Computed values

a-HfO2 (6.7 OH/nm²), Hf atom (in Cl2Hf; bonded to 2 Cl, and to 4 O of the surface) of the adsorbed product of the step O-H* + O-HfCl3* → (O)2HfCl2* + HCl (earlier: HfCl4 binds at O-H and loses Cl as HCl), surface coverage 0.84 nm⁻² / HSE06 ΔSCF on r2SCAN+rVV10 geometries (remark: not checked against measurements; one small patch, and a learned potential made the glass; the product may have lower forms; less sure for a transition metal in a compound) / Hf 4f7/2 core-level shift with respect to Hf bound to 4 Cl atoms in gaseous HfCl4 -3.25 eV
reaction AlH2(Cp)* → AlH(Cp)* + H* on Al-terminated Ni2Al3(10-11) / optB88-vdW//rev-vdW-DF2 (remark: this method puts whole depositions too far uphill; an adsorbate's ring lies on the surface, and has nearly left its metal) / reaction energy relative to isolated adsorbed species, without coadsorbate interactions -0.07 eV
substitutional Mn on the Ni sublattice at the Σ5 (210)/[001] STGB in fluorite NiSi2, solute swapped for a Ni atom 3.0 Å from the plane of the boundary, one per 1.30 nm² of boundary area / r2SCAN (remark: not checked against measurements) / segregation energy E_seg (zero: solute substituting in bulk NiSi2, negative: bound) 0.35 eV
IrF6 on Al/Ir-terminated IrAl(110) with 6.8 preadsorbed CH3 per nm², surface cell area 1.02 nm² / r2SCAN+rVV10//rev-vdW-DF2 (remark: the same calculation in rev-vdW-DF2 missed its lab check on clean surfaces; an adsorbed state may be short-lived) / adsorbate binding energy (negative = attractive) -4.30 eV
Te-substituted InSb (F-43m, 6.25% Te occupancy on the Sb site, 9.0×10²⁰ cm⁻³), ordered neutral dopants, r2SCAN+rVV10 lattice parameters of the pristine host, spin-orbit coupling neglected / HSE06 on r2SCAN geometries (remark: this method missed its lab check; the sampled k-points may miss some valleys) / optical bandgap increase of the undoped host with as many excess electrons in a homogeneous neutralizing background 1.192 eV / electron effective mass from the plasma frequency (undoped host in jellium, same n) 0.199 mₑ / unscreened plasma energy E_p of the undoped host with an equal conduction-electron density on a uniform positive background 2.50 eV
niobium trialuminide (NbAl3) (I4/mmm, No. 139), D0₂₂-type, tensile strain along [100] with all other stress components relaxed / RPBE (remark: the same calculation in r2SCAN missed its lab check; in r2SCAN an instability sets in before the peak) / ideal strength in tension (first peak of the true stress vs. strain curve) 20.6 GPa
gas-phase ion-pair formation e⁻ + Co(CO)(NO)(py) → Co(CO)(py)⁺ + NO⁻ + e⁻, py: pyridine / ωB97M-V//ωB97X-D3(BJ) (remark: not checked against measurements; spin-contaminated) / 0 K thermochemical threshold energy 6.86 eV
gallium phosphide (GaP), complex of the P vacancy and the H interstitial (V_P–H_i), charge -1, spin 1/2, about Cs symmetry, nucleus: P with 4 Ga at 2.35 to 2.39 Å, 2.39 Å from the atom with the most spin, mean of 2 alike / HSE06 (remark: the isotropic part lacks core polarization) / ³¹P Fermi contact hyperfine constant 103 MHz / ³¹P anisotropic hyperfine coupling constant b (A∥ = a + 2b) 14.1 MHz
ZrN (Fm-3m), Ar trapped at a vacancy of N, Ar next to 6 Zr and 12 N / RPBE on rescaled r2SCAN geometries (remark: not checked against measurements; the small cell strains the interstitial, raising its energy) / binding energy E_b between the vacancy and the Ar interstitial (zero-point vibrations omitted, positive if binding is favourable) 4.11 eV / E_b(Ar–vacancy) for interstitial Ar (positive = bound, incl. r²SCAN ZPE) 4.12 eV
pristine (111) facet of Au, ordered monolayer of the carboxylic acid C7H6O2 (R-COOH → RCOO* + ½ H2, R = phenyl), 4.58 molecules/nm², 2 per cell / BEEF-vdW on rev-vdW-DF2 geometries (remark: this kind of calculation missed its lab check; such changes were mostly too negative; without the herringbone reconstruction) / work-function modification Δϕ due to the coating -0.85 eV
[AsO(C2O4)(OH)]²⁻ dianion in the aqueous phase, distorted seesaw, singlet, ligand bound by 2 carboxyl O; ligand, in any protonation state: oxalate / ωB97M-V/SMD//B3LYP-D4 with no outer waters / energy of the highest occupied molecular orbital -8.961 eV / ε_LUMO (orbital may be diffuse) 1.218 eV / ΔG_solv (implicit solvent) -836.3 kJ/mol / electric dipole moment μ (centre-of-mass origin) 9.92 D
amorphous indium gallium zinc oxide with an atomic ratio of In:Ga:Zn = 2:3:1, O atom (bonded to 1 In and 2 Ga; 3.55 Å from the defect) at an O vacancy (charge 0; the missing O was bonded to 1 In and 2 Ga; nearest metals Ga at 1.6 Å, In at 1.7 Å, Ga at 2.2 Å, Zn at 2.9 Å and In at 3.1 Å) / r2SCAN (remark: such values missed their lab check; a learned potential made the glass) / ¹⁷O quadrupolar coupling constant C_Q 5.42 MHz / quadrupole asymmetry parameter η 0.33
interstitial hydrogen in amorphous indium tin oxide (In:Sn = 5:1), site average, E_F at the conduction-band edge, referenced to ½H2 / HSE06 (relaxed in HSE06) (remark: a learned potential made the glass; not checked against measurements) / formation energy in charge state +1 -1.30 eV / formation energy in charge state -1 (hydride configurations only for charge -1) 1.59 eV
HCHO* → CH2* + O* on Rh(111) precovered with 1.3 hfac nm⁻², 1.57 nm² cell, hfac: hexafluoroacetylacetonate / optB88-vdW//rev-vdW-DF2 (remark: the same calculation in rev-vdW-DF2 missed its lab check on clean surfaces' barriers; the clean surface's cell may differ in width) / transition-state energy relative to that on the clean surface, both referenced to the gas phase -0.10 eV
zinc blende silicon carbide, Cu on the Si site (CuSi), total magnetization (μB): 2 for q = -1, 1 for q = -2 / HISS (remark: the spin is unsure; from an extrapolated curve; such barriers missed their lab check, and real ones can be far lower) / classical electron capture barrier at charge -1 from the configuration coordinate diagram 0.06 eV
diffusion of the interstitial O along the Σ5 (310)[001] symmetric tilt grain boundary in θ-CuAl2 / PBEsol (remark: not checked against measurements) / ΔE_m ([001]) 0.91 eV / ΔE_m ([1-30]) 2.18 eV / lowest-direction migration energy relative to bulk -0.28 eV / migration barrier in the easiest direction minus the bulk's, plus the segregation energy -0.45 eV
iridium oxide (IrO2) (P42/mnm, No. 136), dissolved In, chemical potentials bounded by the elemental phases or spontaneous vacancy formation, competing compounds not considered / r2SCAN (remark: not checked against measurements; this route is in doubt) / equilibrium activation energy for diffusion by the interstitial mechanism, relative to its most stable site (Ir-rich limit) 5.61 eV / equilibrium activation energy for diffusion by the interstitial mechanism, relative to its most stable site (O-rich limit) 8.47 eV
bare β-Si3N4(0001), surface Si atom (bonded to 3 N, and to C of the adsorbate; 0.1 Å below the adsorbate-free surface's top heavy atom) beside reacted C2H6 (split into C2H5 (on Si) and H (on N)), coverage 0.67 per nm² / PBEsol ΔSCF on r2SCAN+rVV10 geometries (remark: its lab check passed, but had no case like this; the surface is metastable, as it has a lower form; other products may be lower) / BE(Si 2p3/2) relative to E_vac of the surface prior to adsorption (single-line experimental calibration) 105.90 eV / binding energy offset of the silicon 2p3/2 photoemission peak from the substrate's own peak -0.83 eV
step cyclo[CH(SiI2)CHCHCHCH]* → (C5H5)* + SiI2* on Mo/Si-terminated tetragonal MoSi2(110) / harmonic transition-state theory on RPBE//rev-vdW-DF2 / base-10 logarithm of the forward reaction rate constant in s⁻¹ at 200 °C 3.2 / base-10 logarithm of the forward reaction rate constant in s⁻¹ at 300 °C 5.1 / base-10 logarithm of the forward reaction rate constant in s⁻¹ at 400 °C 6.4 / log10 of the reverse rate constant in s⁻¹ at 300 °C, per site at unit coverages 8.5
gas-phase protolysis MgCp2 + N2H4 → Mg(NH2NH)Cp + CpH / PW6B95-D3(BJ)//ωB97X-D3(BJ) (remark: the same calculation in ωB97M-V missed its lab check on activation energies; the saddle lies below the separated products) / activation enthalpy ΔH‡ at 298 K for the singlet pathway from isolated reactants 68.5 kJ/mol
one additional He atom incorporated in an amorphous TaN matrix, mean across simulation cells, at the energetically most favorable site / r2SCAN (remark: a learned potential made the glass) / He–host nearest-neighbor distance 2.30 Å / CN(He) 13.7
wurtzite Al0.67Sc0.33N with 2.08% of the anions replaced by P, stress-free, one Al32Sc16PN47 SQS, homogeneous ferroelectric reversal along the path through the layered-hexagonal nonpolar reference / LDA (remark: the same calculation in r2SCAN+rVV10 missed its lab check; real films switch at far lower fields) / intrinsic coercive field from the maximum slope of the switching path, forward 10.4 MV/cm / intrinsic coercive field for backward switching, from the steepest slope of the energy path 9.9 MV/cm
cobalt aluminide (CoAl) (Pm-3m, No. 221), tensile axis ∥ [221], all other σ_ij = 0 / r2SCAN (remark: run without spin, though a magnetic state lies lower at the highest stress; past the first instability in r2SCAN) / min. phonon freq. (17.5% tensile strain, small-supercell q-points, excl. Γ acoustic modes, imaginary if < 0) 2.89 THz / min. phonon freq. (20% tensile strain, small-supercell q-points, excl. Γ acoustic modes, imaginary if < 0) 1.70 THz
HfZrO4 (Cmmm), interstitial Li / HSE06 (remark: this charge state isn't settled) / shortest Li–O bond length, q = +1 1.87 Å / shortest Li–O bond length, q = -1 1.84 Å
Ru_4 cluster on monolayer MoTe2, lowest-energy structure found, unreacted with the surface / rev-vdW-DF2 (remark: the same calculation in r2SCAN+rVV10 missed its lab check; an atom lies within the surface; includes the cost of raising sunken adatoms to the surface; rests on an intact structure that is metastable against reacting with the surface) / per-atom dissociation energy of the supported cluster into isolated adatoms -0.23 eV / energy required to detach a single atom from the cluster onto the bare surface as an isolated adatom 1.16 eV
amorphous indium gallium zinc oxide with an atomic ratio of In:Ga:Zn = 2:1:3, O atom (bonded to 2 In and 1 Zn; 3.51 Å from the defect) at an O vacancy (charge 0; the missing O was bonded to 3 In; nearest metals In at 1.9 Å, In at 2.0 Å, In at 2.6 Å, Ga at 2.7 Å and Ga at 3.2 Å) / r2SCAN (remark: not checked against measurements; a learned potential made the glass; with the core hole its sign may differ) / initial-state oxygen 1s core-electron binding energy minus its mean value in the film without defects -0.20 eV / O 1s binding energy shift in the initial-state approximation, relative to the same atom without the defect 0.14 eV
amorphous InGaO_x (In/Ga = 3/1), O atom (bonded to 2 In and 2 Ga; 3.77 Å from the defect) at interstitial H (charge -1; as a hydroxyl; nearest metals Ga at 2.3 Å, In at 2.4 Å, Ga at 2.6 Å, In at 2.6 Å and In at 3.4 Å) / r2SCAN (remark: such values missed their lab check; a learned potential made the glass; it may ionize in a larger cell; metals trap two of the electrons, and in HSE06 such forms are almost never as stable as charge +1) / ¹⁷O quadrupolar coupling constant C_Q 3.22 MHz / quadrupole asymmetry parameter η 0.25
sapphire (aluminum oxide), complex of Si on the Al site and Y on the Al site (SiAl–YAl), charge 0, spin 1/2, about C3 symmetry, nucleus: Al with 6 O at 1.83 to 2.01 Å, 3.39 Å from the atom with the most spin, mean of 3 alike / HSE06 (remark: this charge is never the stable one) / ²⁷Al quadrupolar coupling constant 3.27 MHz / η 0.21 / integrated spin magnetization in the atom's Voronoi volume 0.002 electrons / local s-channel spin population (PAW-sphere projection) 0.001 electrons / site-projected net spin of p character (PAW sphere) 0.001 electrons
amorphous InZnO_x (In/Zn = 1/2), O atom (bonded to 2 In and 2 Zn; 3.95 Å from the defect) at an O vacancy (charge +2; the missing O was bonded to 5 Zn; nearest metals Zn at 2.0 Å, Zn at 2.1 Å, Zn at 2.1 Å, Zn at 2.5 Å and Zn at 2.5 Å) / r2SCAN (remark: such values missed their lab check; a learned potential made the glass; includes a lasting rearrangement of the glass) / ¹⁷O quadrupolar coupling constant C_Q 1.03 MHz / quadrupole asymmetry parameter η 0.64
short-circuited Mo(110)/wurtzite Al0.67Sc0.33N(0001)/Mo(110) capacitor, 8 cation planes thick, ordered alloy with zigzag chains of the rarer cation, bcc Mo strained to fit the film, abrupt single-domain model, with Al in place of the metal of the electrode's first plane at its top interface, at the top electrode / TASK on r2SCAN+rVV10 geometries (remark: the same calculation in r2SCAN+rVV10 missed its lab check; an electrode reconstructed; includes any change in the interface's bonding) / electron barrier with polarization pointing away from the electrode minus that with it pointing toward the electrode -0.72 eV
MoO2Cl2 adsorbed on a free monolayer of MoSe2, coverage 0.66 per nm², intact / HSE06-D3//r2SCAN+rVV10 (remark: not checked against measurements) / electronic adsorption energy ΔE_ads, exothermic negative -0.75 eV
interstitial gallium near the interface between amorphous Al2O3 and the underlying amorphous InGaZn4O7, 0.2 Å into amorphous Al2O3 from interface 1, bonded to 4 O at charge +3 and to 3 O + 2 Zn at charge +1 / r2SCAN (remark: one site in one model; one charge is only metastable; includes a wider rearrangement of the stack; the defect moves or rebonds away from this site; not converged with the cell's size; its depth differs with its charge; the same calculation in HSE06 missed its lab check) / +3/+2 trap level above the valence band edge of amorphous InGaZn4O7 2.24 eV / +3/+1 trap level above the valence band edge of amorphous InGaZn4O7 1.66 eV